DFT results

Crystal & Case & Theory & Remark & Result \\
\hline
Σ43 (335)[1-10] symmetric tilt grain boundary in fcc Au & - & PBEsol + spin-orbit coupling + Landauer transport & the same calculation in r2SCAN missed its lab check; a lower structure may exist & specific resistance (resistance × area) 0.243 fΩ m²; mean probability of electron backscattering at the interface 17.2 %; specific Landauer conductance (per unit area) 0.7091 ×10¹⁵ S/m² \\
amorphous SiO$_{2}$ surface with an OH density of 4.1 nm⁻² & reaction MoF6 → MoF5* + F* at a full inhibitor layer of bis(dimethylamino)dimethylsilane (bound by SiMe2(NMe2)2 + H* → SiC4H12N* + C2H7N; 2.1 per nm²), 1.45 nm² supercell & r²SCAN+rVV10 & not checked against measurements; one patch of a glass that a learned potential made; the slab has a lower form & TS energy relative to separated reactants 1.01 eV; barrier height measured from the adsorbed state 1.65 eV \\
diamond (carbon) & Cd substitutional, charge state +1, 3 unpaired electrons, free-carrier scattering neglected, defect concentration 1 × 10²⁰ cm⁻³ & HSE06 (partly with r²SCAN force constants) + T-matrix and Boltzmann transport & the same calculation in r2SCAN missed its lab check on dopants that give free carriers; leaves out scattering by the defect's spin or reorientation; from a small supercell, whose images affect the defect strongly & avg. phonon-defect scattering rate (ΔIFC only, f = 4 THz) 0.44 ns⁻¹; avg. phonon-defect scattering rate (ΔIFC only, f = 6 THz) 2.5 ns⁻¹; avg. phonon-defect scattering rate (ΔIFC only, f = 8 THz) 11 ns⁻¹; avg. phonon-defect scattering rate (ΔIFC only, f = 12 THz) 320 ns⁻¹; avg. phonon-defect scattering rate (ΔIFC only, f = 16 THz) 130 ns⁻¹; avg. phonon-defect scattering rate (ΔIFC only, f = 24 THz) 110 ns⁻¹ \\
S_Ni substitutional defect at the (110) twin boundary of MnP-type NiSi & solute coverage of 1.47 nm⁻² & LAK + Landauer transport & the same calculation in r2SCAN missed its lab check on pure metals' clean boundaries; may not be converged & increase in resistance-area product over the clean boundary 0.45 fΩ m²; specific resistance (resistance × area) 1.64 fΩ m²; mean probability of electron backscattering at the interface 49.5 %; specific Landauer conductance (per unit area) 0.3022 ×10¹⁵ S/m² \\